Computed values

Formula & Symmetry & Method & Result \\
\hline
Ba₂Bi₂Pb & Immm & DFT-PBEsol & mass density 7.95 g/cm3; electronic density of states at the Fermi level N(EF) 0.48 per eV per atom \\
CuK₂Sb & Cmcm & r²SCAN+rVV10 & mass density 3.45 g/cm3; signed distance to the hull of all other phases (positive above) 30 meV/atom; cohesive energy 2.58 eV atom⁻¹ \\